amorphous InGaZnO4 with 6.9 OH per nm², C atom (bonded to H, 2 C and Zr; one of 5 alike) of intact adsorbed ZrCp(NMe2)3, coverage 0.86 per nm² by r²SCAN ΔSCF on r²SCAN+rVV10 geometries (remark: its lab check passed, but had no case like this; one small patch, and a learned potential made the glass; the surface is metastable, as it has a lower form; at best metastable, as a reacted form is lower) => core-level C 1s binding energy (from the vacuum level of the adsorbate-free surface, calibrated to one measured line) 290.04 eV
bare W(110), C atom (in C4H9S; bonded to 2 H, C and S) of reacted BuSH (split into C4H9S (on W) and H (on W)), coverage 0.88 per nm² by RPBE ΔSCF on r²SCAN+rVV10 geometries (remark: its lab check passed, but had no case like this; other products may be lower) => core-level C 1s binding energy (from the Fermi level, calibrated to one measured line) 284.92 eV
non-crystalline SiO2 carrying 4.1 OH per nm² of surface, C atom (in C3H8ClOSi; bonded to 2 H, C and Si) of the adsorbed product of the step O-Si(nPr)Cl2* + H2O → O-Si(nPr)Cl(OH)* + HCl (earlier: Si(nPr)Cl3 binds at O-H and loses Cl as HCl), coverage 0.69 per nm² by r²SCAN ΔSCF on r²SCAN+rVV10 geometries (remark: its lab check passed, but had no case like this; one small patch, and a learned potential made the glass; the surface is metastable, as it has a lower form; the product may have lower forms) => core-level C 1s binding energy (from the vacuum level of the adsorbate-free surface, calibrated to one measured line) 289.98 eV
clean Mo(110), C atom (in CH3O; bonded to 3 H and O) of reacted MeOH (split into CH3O (on Mo) and H (on Mo)), coverage 0.89 per nm² by RPBE ΔSCF on r²SCAN+rVV10 geometries (remark: other products may be lower) => core-level C 1s binding energy (from the Fermi level, calibrated to one measured line) 286.24 eV
Si(100)-(2×1), with one NH2 and one H on each dimer, and every NH2 on the same side of the row, C atom (bonded to 3 H and Al; one of 2 alike) of intact adsorbed AlMe2Cl, coverage 0.85 per nm² by r²SCAN ΔSCF on r²SCAN+rVV10 geometries (remark: its lab check passed, but had no case like this) => core-level C 1s binding energy (from the vacuum level of the adsorbate-free surface, calibrated to one measured line) 287.59 eV
(001)-oriented anatase TiO2 after surface hydroxylation (4.7 × 10¹⁴ terminal OH groups/cm²), C atom (in C2F3O2; bonded to 2 O and C) of the adsorbed product of the step OH* + CF3COOH → O2CCF3* + H2O, coverage 0.78 per nm² by r²SCAN ΔSCF on r²SCAN+rVV10 geometries (remark: its lab check passed, but had no case like this; the real surface's full reconstruction is left out; the product may have lower forms; less sure, as electrons probably drifted into a level that the hole pulls down) => core-level C 1s binding energy (from the vacuum level of the adsorbate-free surface, calibrated to one measured line) 294.55 eV
clean monoclinic HfO2(-111) surface, C atom (bonded to H and 2 O, and to O of the surface) of intact adsorbed HCOOH, coverage 0.76 per nm² by r²SCAN ΔSCF on r²SCAN+rVV10 geometries (remark: its lab check passed, but had no case like this; at best metastable, as a reacted form is lower) => core-level C 1s binding energy (from the vacuum level of the adsorbate-free surface, calibrated to one measured line) 294.35 eV
gaseous dimethylsilane (SiH2Me2), C atom (bonded to 3 H and Si; one of 2 alike), isolated molecule by HSE06 ΔSCF on r²SCAN+rVV10 geometries => core-level C 1s binding energy (from the vacuum level, calibrated to one measured line) 290.16 eV, core-level C 1s binding-energy shift (relative to C bonded to 4 H in gaseous CH4) -0.68 eV
Ru(0001) surface with a monolayer of hydrogen adsorbed at fcc hollow sites, C atom (in C2H7N, which has no bond to the surface; bonded to 3 H and N; one of 2 alike) of reacted Sn(NMe2)4 (split into C6H18N3Sn (on Ru) and C2H7N (with H from the slab, with no bond to the surface)), coverage 0.99 per nm² by PBEsol ΔSCF on r²SCAN+rVV10 geometries (remark: its lab check passed, but had no case like this; other products may be lower; a charge-transfer final state, so the main line may lie higher) => core-level C 1s binding energy (from the Fermi level, calibrated to one measured line) 285.34 eV
clean monoclinic ZrO2(-111) surface, C atom (bonded to H and 2 C; one of 3 alike) of intact adsorbed pyridine, coverage 0.75 per nm² by r²SCAN ΔSCF on r²SCAN+rVV10 geometries (remark: its lab check passed, but had no case like this) => core-level C 1s binding energy (from the vacuum level of the adsorbate-free surface, calibrated to one measured line) 290.82 eV
clean Rh(111), C atom (in C2H6N; bonded to 3 H and N; one of 2 alike) of reacted Sn(NMe2)4 (split into C6H18N3Sn (on Rh) and C2H6N (on Rh)), coverage 1.01 per nm² by RPBE ΔSCF on r²SCAN+rVV10 geometries (remark: its lab check passed, but had no case like this; other products may be lower) => core-level C 1s binding energy (from the Fermi level, calibrated to one measured line) 285.21 eV
β-Si3N4(0001) (6.0 NH2/nm², 6.0 NH/nm²), C atom (bonded to 3 F and C; C-F 1.34 to 1.35 Å, C-C 1.53 Å) of intact adsorbed hexafluoroacetylacetone (enol), coverage 0.67 per nm² by HSE06 ΔSCF on r²SCAN+rVV10 geometries (remark: its lab check passed, but had no case like this; at best metastable, as a reacted form is lower; less sure, as electrons probably drifted into a level that the hole pulls down) => core-level C 1s binding energy (from the vacuum level of the adsorbate-free surface, calibrated to one measured line) 295.84 eV
gaseous thiophene, C atom (bonded to H and 2 C; one of 2 alike), isolated molecule by r²SCAN ΔSCF on r²SCAN+rVV10 geometries => core-level C 1s binding energy (from the vacuum level, calibrated to one measured line) 290.44 eV, core-level C 1s binding-energy shift (relative to C bonded to 4 H in gaseous CH4) -0.40 eV, initial-state part of the C 1s shift (relative to C bonded to 4 H in gaseous CH4) 0.81 eV, final-state (screening) part of the C 1s shift (relative to C bonded to 4 H in gaseous CH4) -1.21 eV
gaseous isopropoxodimethylaluminium (AlMe2(OiPr)), C atom (bonded to 3 H and C; one of 2 alike), isolated molecule by RPBE ΔSCF on r²SCAN+rVV10 geometries (remark: its lab check passed, but lacked some of these elements) => core-level C 1s binding energy (from the vacuum level, calibrated to one measured line) 290.25 eV, core-level C 1s binding-energy shift (relative to C bonded to 4 H in gaseous CH4) -0.59 eV
clean (010)-oriented NiSi surface (Pnma convention, b shorter than a and c), C atom (bonded to 2 F and C, and to Si of the surface; one of 2 alike) of intact adsorbed hexafluorobutadiene, coverage 0.89 per nm² by PBEsol ΔSCF on r²SCAN+rVV10 geometries (remark: its lab check passed, but had no case like this; the thin slab distorts; the surface is metastable, as it has a lower form; at best metastable, as a reacted form is lower) => core-level C 1s binding energy (from the Fermi level, calibrated to one measured line) 288.27 eV
pristine NiAl(110), C atom (in a molecule with no bond to the surface; bonded to H, 2 C and Ru; one of 8 alike) of intact adsorbed Ru(EtCp)2, coverage 1.08 per nm² by r²SCAN ΔSCF on r²SCAN+rVV10 geometries (remark: its lab check passed, but had no case like this; the hole is probably overscreened in this small cell) => core-level C 1s binding energy (from the Fermi level, calibrated to one measured line) 284.20 eV